{"compound": "Si0.5Ge0.5(100)-(2×1), with one H on each dimer atom", "system": "etch step (*Ge)(*GeH)(*Si)SiF + HF(g) → (*Ge)(*GeH)SiF2 + *SiH (HF breaking the Si-Si back bond), at the Si that starts bonded to F at 1.61, Si at 2.36, Ge at 2.40 and Ge at 2.46 Å, whose 2.36 Å bond breaks, 1.22 nm² cell", "method": "HSE06-D3(BJ)//r2SCAN+rVV10", "remark": "r2SCAN+rVV10 missed its lab check on barriers; one random arrangement of the alloy", "ΔE‡ relative to the adsorbed reactants [eV]": 1.73, "E(TS) − E(separated reactants) [eV]": 1.40, "ΔE‡_rev [eV]": 2.16}
{"compound": "gas-phase abstraction from MoO₂I₂ by atomic hydrogen to form MoO₂I and HI", "method": "transition-state theory with Eckart tunneling on PBE0-D3(BJ)//ωB97X-D3(BJ)", "remark": "not checked against measurements; in ωB97M-V at 300 °C it's limited by collisions, so only an upper bound; part of the path wasn't followed, so the barrier may be higher; a far lower saddle may exist; overstated, as the saddle lies below the reactants", "log10 of the high-pressure-limit rate constant (cm³ molecule⁻¹ s⁻¹) at 100 °C": -8.7, "log10 of the high-pressure-limit rate constant (cm³ molecule⁻¹ s⁻¹) at 200 °C": -8.6, "log10 of the high-pressure-limit rate constant (cm³ molecule⁻¹ s⁻¹) at 300 °C": -8.6, "log10 of the high-pressure-limit rate constant (cm³ molecule⁻¹ s⁻¹) at 400 °C": -8.5}
{"compound": "the reaction Ru(tmm)(CO)3* → Ru(tmm)(CO)2* + CO* on Ru(10-15)", "system": "tmm: trimethylenemethane", "method": "rev-vdW-DF2", "remark": "an earlier saddle may be higher; it probably has a faster way to split; the saddle is mainly another motion than the bond's breaking", "Ru-O bond length in the transition state (breaking bond) [Å]": 2.39, "magnitude of the TS imaginary frequency with the slab atoms held fixed [cm-1]": 42, "transition-state net Bader charge of the adsorbate [e]": -1.52, "zero-point energy correction to the forward activation energy [eV]": -0.06}
{"compound": "gas-phase reaction TaHCl4 → TaCl3 + HCl", "method": "transition-state theory on CCSD(T)//PBE0-D3(BJ)", "remark": "not checked against measurements", "log10 of the HPL rate constant k∞ in s⁻¹ at 200 °C": -12.3, "log10 of the HPL rate constant k∞ in s⁻¹ at 300 °C": -7.8, "log10 of the HPL rate constant k∞ in s⁻¹ at 400 °C": -4.6}
{"compound": "one Re atom on free-standing pristine monolayer h-BN", "method": "HSE06+rVV10 on r2SCAN+rVV10 geometries", "remark": "not checked against measurements; assumes that the spin changes freely", "energy barrier for passing through the monolayer from the landing site [eV]": 5.34}
{"compound": "a-InGaZnO₄ cooled at a rate of 270 × 10¹² K/s", "system": "O atom (bonded to 1 In, 1 Ga and 1 Zn; 3.21 Å from the defect) at an O vacancy holding one H (charge -1; as H on metal; the missing O was bonded to 1 In, 1 Ga and 2 Zn; nearest metals Ga at 1.9 Å, In at 2.2 Å, Zn at 2.2 Å, Zn at 2.7 Å and Zn at 3.6 Å)", "method": "LAK on r2SCAN geometries", "remark": "such values missed their lab check; a learned potential made the glass; it may ionize in a larger cell; metals trap two of the electrons, and in HSE06 such forms are almost never as stable as charge +1", "C_Q(¹⁷O) [MHz]": -3.75}
{"compound": "N occupying the oxygen site in amorphous 2:1:1 In-Ga-Zn oxide", "system": "O site, first shell in the undefected cell: 2 Zn at 1.99, 2.02 Å + 2 In at 2.15, 2.17 Å", "method": "hybrid DFT (HSE06)", "remark": "a learned potential made the glass; not checked against measurements, and a related check on crystals missed; a single hole may be bound too weakly; one site in one model", "trap depth Ec − Et (1+/0) [eV]": 1.45, "trap depth Ec − Et (0/1-) [eV]": 0.97, "trap level Et − Ev (1+/0) [eV]": 0.89, "trap level Et − Ev (0/1-) [eV]": 1.38}
{"compound": "β-Si₃N₄ (0001) with surface densities of 6.0 nm⁻² for NH₂ and 6.0 nm⁻² for NH", "system": "O atom (in CO; bonded to C; accepting an H bond from N) of reacted CO (turned into CH2NO (with NH2 from the slab, on Si)), θ = 0.67 nm⁻²", "method": "r2SCAN+rVV10", "remark": "other products may be lower", "O–C bond length [Å]": 1.23, "H-to-acceptor distance in the hydrogen bond received from nitrogen [Å]": 2.13, "z − z(top heavy atom of the adsorbate-free surface) [Å]": 1.0}
{"compound": "interstitial H in a stack of orthorhombic Hf0.5Zr0.5O2 between TiN(111) electrodes", "system": "interface #1, 1.8 Å from the electrode's outermost atomic layer, 6.3×10¹³/cm²", "method": "LAK", "remark": "one site in one model", "number of electrons donated to the metal gate by the defect, Bader partitioning": 0.16, "net Bader charge of the H atom [e]": -0.71}
{"compound": "N(ads) on NiAl(110) with Al/Ni termination and 10.7 O(ads) per nm² already present", "system": "supercell area of 0.94 nm²", "method": "rev-vdW-DF2", "remark": "the surface itself rearranges", "d_min(N–Ni), adsorbate N to surface Ni [Å]": 1.88, "d_min(N–Al), adsorbate N to surface Al [Å]": 1.88}
{"compound": "gaseous Hthd", "system": "name: 2,2,6,6-tetramethyl-3,5-heptanedione (enol)", "method": "ωB97M-V//ωB97X-D3(BJ)", "proportion of C 2p character in the vertically ionised molecular orbital [%]": 66, "proportion of O 2p character in the vertically ionised molecular orbital [%]": 30, "hole-orbital RMS radius (vertical ionisation) [Å]": 1.7}
{"compound": "In-Ga-Zn oxide (amorphous, 1:2:1 metal atomic ratio)", "system": "In atom (with a share of the trapped electrons; neighbours O at 2.16, 2.23, 2.32 and 2.35 Å; nearest metal Ga at 2.79 Å; 4.42 Å from the defect) at interstitial H (charge -1; as a hydroxyl; nearest metals Zn at 2.5 Å, Zn at 2.5 Å, Zn at 2.5 Å, Ga at 3.2 Å and Ga at 3.2 Å)", "method": "DFT (r2SCAN)", "remark": "a learned potential made the glass; metals trap two of the electrons, and in HSE06 such forms are almost never as stable as charge +1; includes a lasting rearrangement of the glass", "Δns in the atomic sphere relative to the same atom without the defect": 0.15}